Calculated properties

[optB86b-vdW] Mg2SiO4 (dimagnesium silicate) in #164, bismuth substituting for silicon (BiSi), on 1 of 6 sublattice sites: net spin magnetization integrated over the cell = 0.999 Bohr magnetons, largest single-site spin moment (m_max) = 0.249 Bohr magnetons
[HSE06+D3] Cd1 P1 S1 Se2 in #12, two-dimensional (2D) nanosheet, 2 monolayers: ionization energy = 6.38 eV
[r²SCAN] Ru3 V2 Zn1 in #123, gold substituting for ruthenium (Au_Ru) (next to 6 Ru and 8 V), on 1 of 12 sublattice sites: lattice constant a = 3.014 Å, lattice constant c = 8.941 Å, mean distance between the dopant and its 14 nearest neighbours = 2.806 Å, volume change per atom = 1.252 %
[GGA-PBEsol] CsGaSe2 in C2, P substituting for Se (6-fold site), 1 in 16: lattice constant a = 12.79 Å, lattice parameter b = 7.564 Å, lattice constant c = 6.251 Å, mean distance between the dopant and its 2 nearest neighbours = 2.352 Å, volume change per atom = -0.451 %
[mBEEF] Al1 B1 Ba1 F2 O3 in #190, mercury substituting for aluminum (HgAl), on 1 of 6 sublattice sites: net spin magnetization integrated over the cell = 1 Bohr magnetons, largest single-site spin moment (m_max) = 0.182 Bohr magnetons
[r2SCAN+rVV10] C3 Hf1 Si2 in #156, tantalum substituting for silicon (TaSi) (site 3 of 4), on 1 of 16 sublattice sites: substitutional energy = 1.46 eV
[HSE] Br6 Cr1 Mg1 Rb1 in #149: lattice constant a = 6.745 Å, lattice constant c = 7.791 Å, crystallographic density D_x = 3.468 g/cc, average nearest-neighbor distance = 2.644 Å, shortest interatomic distance d_min = 2.522 Å
[GGA-PBEsol] Al2 Ga1 Gd3 Ni3 in #38: ΔH_f = -0.61 eV/atom
[GGA-PBEsol] Au1 Mg1 Zn2 in #119: average DOS within approximately ±0.2 eV of the Fermi level = 0.245 states/eV per atom, average Fermi velocity = 10.79 10⁵ m/s, modulus of rigidity (Hill average) = 26.59 GPa, VRH Young's modulus = 72.85 GPa, C11 = 118.8 GPa, C12 = 73.87 GPa
[r²SCAN] Cd3 In2 O6 in #160: lattice constant a = 3.554 Å, lattice constant c = 45.15 Å
[SOGGA] Bi2 Cd1 Sn1 in #122, neutral tin vacancy (VSn), supercell size: 32 atoms, reference: pure elements (remark: doubtful: it includes the strain energy of another functional's geometry): formation energy = 1.53 eV
[HSE] Ir3ZnGa2 in P4/mmm: theoretical energy band gap = 0.00 eV